{"formula": "SmOBr", "sg": "P4/nmm", "case": "(100)-oriented surface, 5.8 Å thin film", "xc": "PBEsol", "specific surface energy [J m-2]": 0.8}